First-principles data

Crystal & Symmetry & Case & Functional & Remark & Result \\
\hline
Al5W & P6322 & r2SCAN structure & PBEsol + Boltzmann transport with a constant relaxation time & the same calculation in r2SCAN missed its lab check on Hall coefficients for a constant mean free path & ordinary weak-field Hall coefficient at 295 K (negative if electron-like) (field along a) -4.07 ×10⁻¹⁰ m³/C; ordinary weak-field Hall coefficient at 295 K (negative if electron-like) (field along c) -1.38 ×10⁻¹⁰ m³/C; ordinary weak-field Hall coefficient at 295 K (negative if electron-like) (averaged over directions) -3.17 ×10⁻¹⁰ m³/C \\
amorphous Ta$_{2}$O$_{5}$ with 4.7 OH/nm² & - & tricarbonyl(trimethylenemethane)ruthenium adsorbed on a full inhibitor layer of trimethoxy(propyl)silane (bound by Si(nPr)(OMe)3 + H* → SiC5H13O2* + CH4O; 1.6 per nm²), 1.27 nm² surface unit cell, gas-phase pressure of 10 Pa & transition-state theory on r²SCAN+rVV10 & not checked against measurements; one patch of a glass that a learned potential made; the slab has a lower form; with estimated vibrations & log10 of the equilibrium fractional coverage by the intact molecule, ignoring reactions (250 °C) -7.7 \\
4H-SiC & P63mc & B on Si's site next to interstitial H, 4H polytype, charge -1, spin 1/2, on the hexagonal site of Si, about C3v symmetry, nucleus: C with 4 Si at 1.88 to 1.89 Å, 3.55 Å from the atom with the most spin, mean of 3 alike & r²SCAN on HSE06 geometries & in a test radical the isotropic part was over 25% off the all-electron value & isotropic ¹³C hyperfine coupling a 17.2 MHz; axial ¹³C hyperfine coupling b (A∥ = a + 2b) 0.21 MHz \\
single adatom of Co on Mo(110) with one quarter of its top-layer sites taken by W & - & - & transition-state theory on PBEsol with r²SCAN+rVV10's prefactor & not checked against measurements; functionals disagree on its spin; the added element's arrangement is assumed & rate per path of hopping in the easiest direction (25 °C) 35 s⁻¹; rate per path of hopping in the easiest direction (100 °C) 5400 s⁻¹; rate per path of hopping in the easiest direction (250 °C) 1.7e+06 s⁻¹; rate per path of hopping in the easiest direction (400 °C) 4.1e+07 s⁻¹ \\
gas-phase reaction InHI2 → InI2 + H & - & - & a collision-limit estimate on PBE0-D3(BJ) & not checked against measurements & log10 of an upper bound on the high-pressure rate constant in s⁻¹ (200 °C) -11.2; log10 of an upper bound on the high-pressure rate constant in s⁻¹ (300 °C) -6.3; log10 of an upper bound on the high-pressure rate constant in s⁻¹ (400 °C) -2.9 \\
bare Cu(111) & - & reaction HfCl4 → HfCl3* + Cl* at a full inhibitor layer of 2,2,6,6-tetramethyl-3,5-heptanedione (enol) (bound by Hthd → C11H19O2* + ½ H2; 1.3 per nm²), less one molecule per cell,, 1.48 nm² cell, gas at 10 Pa & transition-state theory on optB88-vdW//r²SCAN+rVV10 & not checked against measurements; with estimated vibrations & Arrhenius activation energy of the reaction from the adsorbed state (250 °C) 0.20 eV; log10 of the rate constant of the reaction from the adsorbed state in s⁻¹ (250 °C) 11.2; log10 of the reverse rate constant in s⁻¹ (250 °C) 11.4; log10 of the forward rate per site in s⁻¹, ignoring the reverse reaction (250 °C) 4.1 \\
InGaZnO$_{4}$ (amorphous, quench rate = 270 K/ps) & - & Zn atom (neighbours O at 1.91, 1.95, 2.03 and 2.05 Å; H at 1.79 Å; nearest metal Ga at 3.05 Å; 1.79 Å from the defect) at interstitial H (charge 0; as H on metal; nearest metals Zn at 1.8 Å, Zn at 2.0 Å, In at 2.3 Å, Ga at 2.7 Å and Ga at 3.1 Å) & DFT (r2SCAN) & a learned potential made the glass; this form is never the stable one in HSE06 & net s spin on the atom (in its PAW sphere) -0.014 electrons; net p spin on the atom (in its PAW sphere) -0.007 electrons; net d spin on the atom (in its PAW sphere) 0.074 electrons \\
clean (0001) facet of Ru & - & reaction phenol → OPh* + H* (by O-H scission), 1.01 nm² surface unit cell, gas-phase pressure of 10 Pa & transition-state theory on rev-vdW-DF2//r²SCAN+rVV10 & this method missed its lab check on sticking probabilities & log10 of the net rate per site in s⁻¹, ignoring competing reactions (150 °C) 4.4; log10 of the net rate per site in s⁻¹, ignoring competing reactions (250 °C) 4.4; log10 of the net rate per site in s⁻¹, ignoring competing reactions (350 °C) 4.3; log10 of the net rate per site in s⁻¹, ignoring competing reactions (450 °C) 4.3 \\